Formula & Space group & Case & Theory & Remark & Result \\
\hline
amorphous In-Ga-Zn oxide (In:Ga:Zn = 10:1:1) & - & O atom (bonded to 4 In; 3.04 Å from the defect) at an O vacancy holding one H (charge +1; as H on metal; the missing O was bonded to 2 In and 1 Ga; nearest metals Ga at 2.0 Å, In at 2.3 Å, In at 2.7 Å, Zn at 3.7 Å and Ga at 3.8 Å) & LAK on r²SCAN geometries & such values missed their lab check; a learned potential made the glass & ¹⁷O NMR quadrupolar coupling parameter C_Q -3.45 MHz \\
[Au(C3H4N2)2(H2O)2]3+ in water & - & square planar, singlet, ligand bound by 2 ring N, protonated at ring N ×2; ligand, in any protonation state: imidazole & B3LYP-D4/C-PCM with no outer waters & - & harmonic frequency of the highest-energy normal mode 3722 cm^-1 \\
reaction Rh(EtCp)(chd)* + O* → Rh(cyclo[C(CHCH3)CHCHCHCH])(chd)* + OH* on Rh(211) precovered with 7.9 O per nm² & - & 1.78 nm² cell, chd: 1,3-cyclohexadiene & harmonic transition-state theory on RPBE//rev-vdW-DF2 & the layer rearranges into a higher form than its reference, and a lower one may exist; an adsorbate's ring lies on the surface, and has nearly left its metal; may be too fast, as any rise to the separated fragments isn't counted & log₁₀(k1/s⁻¹), forward step, per site with θ = 1 for each adsorbed reactant, T = 200 °C 3.8; log₁₀(k1/s⁻¹), forward step, per site with θ = 1 for each adsorbed reactant, T = 300 °C 5.5; log₁₀(k1/s⁻¹), forward step, per site with θ = 1 for each adsorbed reactant, T = 400 °C 6.7 \\
anatase (TiO2) & - & Mn incorporated on the Ti sublattice (Mn_Ti), overall spin moment 4 μB when the defect charge is -1, 5 μB when it is -2 & HSE06 hybrid DFT & such values missed their lab check & E(q = -1, Req of q = -2) − E(q = -1, Req of q = -1) 1.25 eV; Huang-Rhys parameter for charge state -1, from the relaxed geometry of charge state -2 23; ħΩ (charge -1, -1/-2 configuration coordinate) 50 meV; ħΩ (charge -2, -1/-2 configuration coordinate) 36 meV \\
diamond-cubic Ge & Fd-3m & N on Ge's site next to interstitial O, at the measured lattice, charge 0, C1 symmetry, atom: the defect's N, with 3 Ge as neighbours & r2SCAN meta-GGA & the cell may be too small & largest wavenumber from the one-atom partial Hessian (rest of the lattice frozen) 616 cm^-1; middle principal Einstein frequency of the atom with the rest of the lattice held fixed 514 cm^-1; Einstein-oscillator wavenumber ν̃_E for one atom vibrating along its axis of smallest force constant in an otherwise rigid lattice 226 cm^-1 \\
bare NiAl(110) & - & ordered monolayer of the carboxylic acid C7H5F9O2 (R-COOH → RCOO* + ½ H2, R = 1H,1H,2H,2H-perfluorohexyl), 2.47 molecules per nm², 2 per cell & rev-vdW-DF2 & this kind of calculation missed its lab check; such changes were mostly too negative & work function shift relative to the uncoated surface -0.93 eV \\
a-In-Zn-O (cation ratio In:Zn = 1:2) & - & Zn atom (bonded to 4 O; 3.42 Å from the defect) (the higher in shift of 2 such) at an O vacancy holding one H (charge -1; as H on metal; the missing O was bonded to 4 Zn; nearest metals Zn at 1.8 Å, Zn at 1.8 Å, Zn at 2.0 Å, Zn at 2.1 Å and Zn at 2.9 Å) & r2SCAN meta-GGA & not checked against measurements; a learned potential made the glass; it may ionize in a larger cell; metals trap two of the electrons, and in HSE06 such forms are almost never as stable as charge +1; without the cell's charged background, about 0.2 eV higher per unit of positive charge; with the core hole its sign may differ & initial-state Zn 1s core-level binding energy shift relative to the Zn average in the defect-free film 0.22 eV; Zn 1s binding energy shift without final-state effects, relative to the same atom in the absence of the defect -0.03 eV \\
IrCl3 + SiH2Cl2 → Ir(SiHCl2)Cl2 + HCl (silylation, gas phase) & - & - & PW6B95-D3(BJ)//ωB97X-D3(BJ) & not checked against measurements; strong spin-orbit coupling is left out & enthalpy of the transition state at 298 K relative to the separated reactants for step 2 of 2 on the triplet pathway -50.9 kJ mol⁻¹ \\
MgO & Fm-3m & Hf incorporated on the Mg sublattice (Hf_Mg), charge 0, spin 1, about C2h symmetry, nucleus: Hf with 6 O at 2.19 to 2.22 Å, part of the defect and with the most spin & HSE06 hybrid DFT & - & ∫(ρ↑ − ρ↓) dV over the atom's Voronoi cell 1.120 electrons; s-orbital spin population in the atom's PAW sphere 0.008 electrons; p-projected spin magnetization within the atom's PAW sphere 0.005 electrons; integrated d spin density inside the atomic PAW sphere 1.015 electrons \\
gaseous NbF4(OtBu) & - & name: (tert-butoxo)tetrafluoroniobium & binary-encounter-Bethe (BEB) theory on G0W0 levels//ωB97X-D3(BJ) & not checked against measurements & total electron-impact ionization cross section at 200 eV 17.7 Å²; total electron-impact ionization cross section at 500 eV 11.1 Å²; total electron-impact ionization cross section at 1000 eV 6.95 Å² \\
α-cristobalite SiO2(101) slab bearing 4.9 single silanols (≡Si-OH) per square nanometer of surface & - & band of the Si-O stretch of OH bonded to Si (mixed with the bend of OH bonded to Si; motion of the slab's own bonds; the lower in wavenumber of 2 such; one mode per cell) at the reacting site after the step O-H* + Hf(MeCp)2Me(OMe) → O-Hf(MeCp)Me(OMe)* + MeCpH, 1.6 nm² surface cell & rev-vdW-DF2 & not checked against measurements; the product may have lower forms & infrared intensity per cell for polarization perpendicular to the surface 63 km/mol \\
TiN & Fm-3m & ordered Co-for-Ti substitution (1 per 8 Ti sites), neutral Ti7CoN8 cell of symmetry Fm-3m, in tension along [100], other stresses relaxed & RPBE & - & Cauchy stress at 15% tensile strain 25.9 GPa; Cauchy stress at 17.5% tensile strain 25.1 GPa \\